formula & system & theory & remark & vacuum level (VL) shift due to the adsorbate, referenced to the adsorbate-free surface [eV] \\
\hline
Si(100)-(2×1), with one OH and one H on each dimer, and every OH on the same side of the row & intact adsorbed SiF2, coverage 0.85 per nm² & r²SCAN on r²SCAN+rVV10 geometries & the surface is metastable, as it has a lower form; at best metastable, as a reacted form is lower & 0.49 \\
bare monoclinic HfO2(-111) & intact adsorbed CF3COOH, coverage 0.76 per nm² & r²SCAN on r²SCAN+rVV10 geometries & at best metastable, as a reacted form is lower; a bond of the surface opens & 0.44 \\